DFT results

- RhCo2 (P4/nmm), (100) surface, 6.5 Å film: optPBE-vdW (remark: doubtful: it includes the strain energy of another functional's geometry) surface energy 2.40 J/m2
- orthorhombic LuFeO3, (100) facet, film thickness 5.5 Å: hybrid DFT (HSE06) surface energy 1.25 J/m2